According to DFT-HSE06, V_Se (q = 0) in Sc2AlSiSe4 [P-3m1] has a net moment change per monovacancy (ΔM_vac) of 0.00 Bohr magnetons. At the DFT-r2SCAN level, V_O (q = 0) in Sr2ZrTaO6 [P2_1/c] shows a net moment change per monovacancy (ΔM_vac) of 1.9 Bohr magnetons. At the DFT-r2SCAN level, a neutral Zn vacancy in BeZnSi2As4 [Pc] shows a net moment change per monovacancy (ΔM_vac) of 0.00 Bohr magnetons. According to DFT-r2SCAN, V_O (q = 0) in MgZn2BeO4 [I-42m] has a net moment change per monovacancy (ΔM_vac) of 0.00 Bohr magnetons.